Calculated properties

## zircon-type HfSiO4, defect pair of an yttrium atom occupying a hafnium lattice site and an yttrium atom occupying a hafnium lattice site, charge 0, spin 1, about C2h symmetry, nucleus: Y with 8 O at 2.13 to 2.45 Å, part of the defect, 2.35 Å from the atom with the most spin, mean of 2 alike
HSE results
remark: the isotropic part lacks core polarization
yttrium-89 principal hyperfine coupling closest to zero: 3.31 MHz
⁸⁹Y HFC principal value (middle in magnitude): 3.34 MHz
⁸⁹Y principal hyperfine coupling constant (largest in magnitude): 3.59 MHz

## zircon-type ZrSiO4, defect pair of hydrogen at an interstitial site and an yttrium atom occupying a zirconium lattice site, charge -1, spin 1/2, about C1 symmetry, nucleus: Y with 8 O at 2.22 to 2.50 Å, part of the defect, 3.74 Å from the atom with the most spin
HSE results
remark: hardly checked against measurements for such a metal; this charge is never the stable one; the isotropic part lacks core polarization
yttrium-89 principal hyperfine coupling closest to zero: -0.03 MHz
⁸⁹Y HFC principal value (middle in magnitude): 0.18 MHz
⁸⁹Y principal hyperfine coupling constant (largest in magnitude): 0.19 MHz

## alpha-Al2O3 (R-3c), Y on Al's site next to Zr on Al's site, charge -1, spin 1, about C1 symmetry, nucleus: Y with 6 O at 2.10 to 2.30 Å, part of the defect, 2.7 Å from the atom with the most spin
HSE results
remark: hardly checked against measurements for such a metal; the orbital term is left out, and may be large; the isotropic part lacks core polarization
yttrium-89 principal hyperfine coupling closest to zero: -6.91 MHz
⁸⁹Y HFC principal value (middle in magnitude): -7.52 MHz
⁸⁹Y principal hyperfine coupling constant (largest in magnitude): -16.1 MHz

## cubic Y2O3, defect pair of a hafnium atom occupying an yttrium lattice site and an aluminum atom occupying an yttrium lattice site, charge 0, spin 1/2, on the Y site with 6 O at a mean 2.28 Å and the Y site with 6 O at a mean 2.28 Å, about C1 symmetry, nucleus: Y with 6 O at 2.26 to 2.35 Å, 3.8 Å from the atom with the most spin
HSE results
remark: hardly checked against measurements for such a metal; the orbital term is left out, and may be large; the isotropic part lacks core polarization
yttrium-89 principal hyperfine coupling closest to zero: -17.9 MHz
⁸⁹Y HFC principal value (middle in magnitude): -18.7 MHz
⁸⁹Y principal hyperfine coupling constant (largest in magnitude): -26.1 MHz

## monoclinic ZrO2 (P21/c), Y on Zr's site, charge +1, spin 1, about C1 symmetry, nucleus: Y with 7 O at 2.17 to 2.37 Å, part of the defect, 2.37 Å from the atom with the most spin
HSE results
remark: a lower, rearranged state exists; the isotropic part lacks core polarization
yttrium-89 principal hyperfine coupling closest to zero: 2.14 MHz
⁸⁹Y HFC principal value (middle in magnitude): 2.65 MHz
⁸⁹Y principal hyperfine coupling constant (largest in magnitude): 2.90 MHz